First-principles data

silicon on W sites in the tetragonal WSi2(110) / N-terminated TiN(111) coincidence interface, one antisite atom per 0.71 nm², 4:9 coincidence of surface cells, 0.2° rotation, TiN strained by 1.2% and 0.4%
functional: RPBE
remark: the same calculation in r2SCAN missed its lab check; an idealized interface, with no sites tried inside the TiN
Rice-Wang change in the work of separation per antisite atom (negative if embrittling) (antisite atom on the TiN fracture surface): -2.31 eV

Co substituting for Si at the Σ5 (310)[001] symmetric tilt grain boundary in fluorite CoSi2, one antisite atom per 0.89 nm²
functional: PBEsol
remark: not checked against measurements; the fracture surfaces are metastable
Rice-Wang change in the work of separation per antisite atom (negative if embrittling) (antisite atom at its most stable site on either fracture surface): -0.89 eV

W replacing Si at the (114)[1-10] STGB in C11b WSi2, Γ = 1/0.82 nm⁻² (antisite atoms)
functional: r2SCAN
remark: not checked against measurements; the fracture surfaces are metastable
Rice-Wang change in the work of separation per antisite atom (negative if embrittling) (antisite atom at its most stable site on either fracture surface): 0.18 eV
change in the work of separation per area (antisite atom at its most stable site on either fracture surface): 0.04 J/m²
free-surface segregation energy from a substitutional site in bulk WSi2 (negative if bound) (antisite atom at its most stable site on either fracture surface): -3.07 eV

Mo replacing Si at the (114)[1-10] STGB in C11b MoSi2, Γ = 1/0.81 nm⁻² (antisite atoms)
functional: PBEsol
remark: not checked against measurements; the fracture surfaces are metastable
Rice-Wang change in the work of separation per antisite atom (negative if embrittling) (antisite atom left where the cleavage finds it): 1.26 eV

Si substituting for Ni at the coincidence interface of Si-terminated NiSi2(111) with Si-terminated 3C-SiC(111), one antisite atom per 1.13 nm², matched at 9:13 surface cells, rotated by 13.9°, SiC strained by 2.9% and 2.9%
functional: RPBE
remark: the same calculation in r2SCAN missed its lab check; an idealized interface, with no sites tried inside the SiC; the conductor would break within itself first
Rice-Wang change in the work of separation per antisite atom (negative if embrittling) (antisite atom on the NiSi2 fracture surface): -0.39 eV

Si substituting for Ni at the (011) twin boundary in MnP-type NiSi, one antisite atom per 0.66 nm²
functional: PBEsol
remark: not checked against measurements
Rice-Wang change in the work of separation per antisite atom (negative if embrittling) (antisite atom at its most stable site on either fracture surface): -1.35 eV

Si substituting for Co at the coincidence interface of Si-terminated CoSi2(111) with N-terminated WC-type TaN(0001), one antisite atom per 0.86 nm², 7:12 coincidence of surface cells, 10.9° rotation, TaN strained by -2.2% and -2.2%
functional: PBEsol
remark: the same calculation in r2SCAN missed its lab check; an idealized interface, with no sites tried inside the TaN; a lower structure may exist; the clean interface may be only metastable; the conductor would break within itself first; the fracture surfaces are metastable
Rice-Wang change in the work of separation per antisite atom (negative if embrittling) (antisite atom on the TaN fracture surface): -1.16 eV

Al in place of Ni at the Σ = 7 (321) symmetric tilt grain boundary (tilt axis [-111]) in CsCl-type NiAl, Γ = 1/0.92 nm⁻² (antisite atoms)
functional: r2SCAN
remark: not checked against measurements
Rice-Wang change in the work of separation per antisite atom (negative if embrittling) (antisite atom at its most stable site on either fracture surface): -0.53 eV
change in the work of separation per area (antisite atom at its most stable site on either fracture surface): -0.09 J/m²
free-surface segregation energy from a substitutional site in bulk NiAl (negative if bound) (antisite atom at its most stable site on either fracture surface): -1.42 eV